- CaMgPb(101) (Pnma, #62): the study of adsorption in BEEF-vdW (on RPBE's structures) BEEF-vdW ensemble spread of the H* binding energy 0.19 eV, σ(E_ads) of CO from the BEEF-vdW ensemble 0.27 eV, BEEF-vdW error estimate for the adsorption energy of H relative to that of CO 0.13 eV
- Sc₅Rh₄Si₁₀(110) (P4/mbm, #127): the study of adsorption in BEEF-vdW (on RPBE's structures) BEEF-vdW ensemble spread of the H* binding energy 0.12 eV, σ(E_ads) of CO from the BEEF-vdW ensemble 0.18 eV, BEEF-vdW error estimate for the adsorption energy of H relative to that of CO 0.15 eV